Simulation summary

DD-PBE0 on HSE06 geometries run on rutile SnO2 (P42/mnm), In on Sn's site next to In on Sn's site, charge 0, spin 1, about Cs symmetry, nucleus: Sn with 6 O at 2.05 to 2.08 Å, 7.4 Å from the atom with the most spin, mean of 2 alike (remark: the isotropic part lacks core polarization) finished: isotropic component of the tin-119 hyperfine tensor = 8.77 MHz, ¹¹⁹Sn dipolar hyperfine coupling T (A∥ = a_iso + 2T) = -0.48 MHz